Computed values

## C16H22F4I2N2 (space group No. 2)
r2SCAN+rVV10 results
mean Bader charge (C): 0.22 e
mean Bader charge (H): 0.04 e
mean Bader charge (N): -1.10 e
mean Bader charge (I): 0.28 e
mean Bader charge (F): -0.69 e